{"compound": "AgBeP", "space_group": "P4/nmm", "method": "PBE", "crystal density [g/cm^3]": 5.587, "average nearest-neighbour interatomic distance [Å]": 2.346, "unit cell dimension a [Å]": 3.701, "lattice constant c [Å]": 6.416, "average distance from the Ag site to its 9 nearest neighbors [Å]": 2.879}
{"compound": "CsCl-type NbRu", "measured": "a = 3.185 Å (β austenite, B2, high-temperature phase)", "method": "PBEsol", "crystal density [g/cm^3]": 10.44, "average nearest-neighbour interatomic distance [Å]": 2.716, "unit cell dimension a [Å]": 3.136, "average distance from the Nb site to its 8 nearest neighbors [Å]": 2.716}
{"compound": "W5Te8", "space_group": "P-3m1", "method": "PBE", "crystal density [g/cm^3]": 10.21, "average nearest-neighbour interatomic distance [Å]": 2.724, "unit cell dimension a [Å]": 7.268, "lattice constant c [Å]": 6.895, "mean radius of the first coordination shell around the tungsten site [Å]": 2.830}
{"compound": "Fe3Co2Pt", "space_group": "P-3m1, #164", "method": "PBE", "crystal density [g/cm^3]": 10.58, "average nearest-neighbour interatomic distance [Å]": 2.479, "unit cell dimension a [Å]": 4.120, "lattice constant c [Å]": 5.127, "average distance from the Pt site to its 8 nearest neighbors [Å]": 2.586}
{"compound": "Cd2SeSO8", "space_group": "Amm2, #38", "method": "PBEsol", "crystal density [g/cm^3]": 4.658, "average nearest-neighbour interatomic distance [Å]": 1.685, "unit cell dimension a [Å]": 7.203, "lattice parameter b [Å]": 5.497, "lattice constant c [Å]": 8.351, "average distance from the Cd site to its 6 nearest neighbors [Å]": 2.300}
{"compound": "WRe3Se2Te6", "space_group": "P3m1", "method": "rVV10", "crystal density [g/cm^3]": 9.025, "average nearest-neighbour interatomic distance [Å]": 2.688, "unit cell dimension a [Å]": 3.616, "lattice constant c [Å]": 27.07, "average distance from the Re site to its 6 nearest neighbors [Å]": 2.702}
{"compound": "RbCsCuBr4", "space_group": "I-4m2", "method": "PBEsol", "crystal density [g/cm^3]": 3.801, "average nearest-neighbour interatomic distance [Å]": 2.715, "unit cell dimension a [Å]": 8.349, "lattice constant c [Å]": 7.540, "average distance from the Cs site to its 4 nearest neighbors [Å]": 3.515}
{"compound": "Nb2CN", "space_group": "Fd-3m, #227", "method": "PBEsol", "crystal density [g/cm^3]": 8.140, "average nearest-neighbour interatomic distance [Å]": 2.190, "unit cell dimension a [Å]": 8.843}
{"compound": "WTaGe2Si2", "space_group": "P4/mmm", "method": "PBEsol", "crystal density [g/cm^3]": 10.74, "average nearest-neighbour interatomic distance [Å]": 2.647, "unit cell dimension a [Å]": 3.274, "lattice constant c [Å]": 8.165, "average distance from the Ta site to its 10 nearest neighbors [Å]": 2.724}
{"compound": "GaAl6NAs6", "space_group": "Imm2, #44", "method": "PBE", "crystal density [g/cm^3]": 3.913, "average nearest-neighbour interatomic distance [Å]": 2.376, "unit cell dimension a [Å]": 3.936, "lattice parameter b [Å]": 3.936, "lattice constant c [Å]": 38.09, "average distance from the N site to its 4 nearest neighbors [Å]": 2.095}
{"compound": "Co3Si", "space_group": "P6_3/mmc, #194", "system": "antiferromagnetic order between adjacent (0001) planes", "method": "PBEsol", "crystal density [g/cm^3]": 8.434, "average nearest-neighbour interatomic distance [Å]": 2.407}
{"compound": "Cu6S5Se", "space_group": "P3m1, #156", "method": "PBEsol", "crystal density [g/cm^3]": 4.962, "average nearest-neighbour interatomic distance [Å]": 2.225, "unit cell dimension a [Å]": 3.606, "lattice constant c [Å]": 18.44, "average distance from the Cu site to its 4 nearest neighbors [Å]": 2.243}
{"compound": "PdAu6AgIn2", "space_group": "P3m1, #156", "method": "PBE", "crystal density [g/cm^3]": 13.05, "average nearest-neighbour interatomic distance [Å]": 2.759}
{"compound": "zinc blende CdSe", "measured": "density 5.74 g/cm³ (zincblende, 300 K), a = 6.05 Å (cubic, 300 K)", "method": "PBE", "crystal density [g/cm^3]": 5.329, "average nearest-neighbour interatomic distance [Å]": 2.686, "unit cell dimension a [Å]": 6.202, "average distance from the Se site to its 4 nearest neighbors [Å]": 2.686}
{"compound": "GeSi2O6", "space_group": "C2/c, #15", "method": "r2SCAN", "crystal density [g/cm^3]": 3.819, "average nearest-neighbour interatomic distance [Å]": 1.640, "unit cell dimension a [Å]": 9.351, "lattice parameter b [Å]": 8.458, "lattice constant c [Å]": 5.260, "angle β between the conventional lattice vectors a and c [deg]": 110.0}
{"compound": "D019 Zr3Al", "measured": "Zr3Al (Pm-3m): density 5.971 g/cm³ (X-ray density)", "method": "r2SCAN", "crystal density [g/cm^3]": 5.923, "average nearest-neighbour interatomic distance [Å]": 3.015, "unit cell dimension a [Å]": 6.203, "lattice constant c [Å]": 5.059, "average distance from the Zr site to its 12 nearest neighbors [Å]": 3.106}
{"compound": "K4Ga4SSe7", "space_group": "P3m1, #156", "method": "r2SCAN+D3(BJ)", "crystal density [g/cm^3]": 3.601, "average nearest-neighbour interatomic distance [Å]": 2.759, "unit cell dimension a [Å]": 3.895, "lattice constant c [Å]": 35.81, "average distance from the K site to its 4 nearest neighbors [Å]": 3.219}
{"compound": "Mn3FeCo12", "space_group": "P4/mmm, #123", "method": "LDA", "crystal density [g/cm^3]": 9.861, "average nearest-neighbour interatomic distance [Å]": 2.389, "unit cell dimension a [Å]": 3.393, "lattice constant c [Å]": 13.57, "average distance from the Co site to its 12 nearest neighbors [Å]": 2.399}
{"compound": "LaAlGa2S6", "space_group": "P4/mmm", "method": "PBEsol", "crystal density [g/cm^3]": 3.946, "average nearest-neighbour interatomic distance [Å]": 2.569, "unit cell dimension a [Å]": 4.423, "lattice constant c [Å]": 10.71, "average distance from the Al site to its 12 nearest neighbors [Å]": 3.609}
{"compound": "TiGe2", "space_group": "P6/mmm, #191", "measured": "TiGe2 (TiSi2 type, Fddd): density 6.69 g/cm³ (X-ray)", "method": "PBE", "crystal density [g/cm^3]": 6.362, "average nearest-neighbour interatomic distance [Å]": 2.671, "unit cell dimension a [Å]": 4.668, "lattice constant c [Å]": 2.671, "minimum distance from Ti to any other atom [Å]": 2.671}
{"compound": "HfSiN2O", "space_group": "Cm, #8", "method": "PBEsol", "crystal density [g/cm^3]": 5.867, "average nearest-neighbour interatomic distance [Å]": 1.778, "unit cell dimension a [Å]": 5.484, "lattice parameter b [Å]": 9.834, "lattice constant c [Å]": 5.335, "angle β between the conventional lattice vectors a and c [deg]": 99.57}
{"compound": "Al2SeS", "space_group": "P-3m1, #164", "system": "P3m1-type order, 0% pairs of dissimilar atoms", "method": "PBE+D3(BJ)", "crystal density [g/cm^3]": 2.984, "average nearest-neighbour interatomic distance [Å]": 2.382}
{"compound": "NbMnB", "space_group": "P-62m, #189", "method": "PBE", "crystal density [g/cm^3]": 7.885, "average nearest-neighbour interatomic distance [Å]": 2.284, "unit cell dimension a [Å]": 6.127, "lattice constant c [Å]": 3.084, "average distance from the Mn site to its 12 nearest neighbors [Å]": 2.514}
{"compound": "corundum-type Ga2O3", "measured": "density 6.44 g/cm³ (alpha), a = 4.979, c = 13.429 Å (α (corundum type), 297 K, X-ray diffraction)", "method": "PBEsol", "crystal density [g/cm^3]": 6.419, "average nearest-neighbour interatomic distance [Å]": 1.930, "unit cell dimension a [Å]": 4.999, "lattice constant c [Å]": 13.44, "average distance from the Ga site to its 6 nearest neighbors [Å]": 2.003}